Task: estimate the r2SCAN, of the electrons alone result for cubic ZrAuGa in F4̄3m.
Answer: index of refraction 4.434 and double refraction 0.000